pair of bare Cu(111) and, as its reference, amorphous SiO2 with 4.1 OH/nm², initial uptake of tetrakis(dimethylamido)zirconium after the inhibitor (dimethylamino)trimethylsilane (100 Pa; a full layer wherever it stays), precursor gas at 10 Pa by transition-state theory on r²SCAN+rVV10 (no better than guessing on published processes) (remark: this method missed its lab check on sticking probabilities; first steps on ideal surfaces, not a film's selectivity; one patch of a glass that a learned potential made; the slab has a lower form; this approach missed its lab check on selectivity; uptake on Cu(111) may be too high; uptake on SiO2 may be too high) => log10 of the ratio of the uptake rate on Cu(111) to that on SiO2 at 150 °C 19.9, log10 of the ratio of the uptake rate on Cu(111) to that on SiO2 at 250 °C 18.1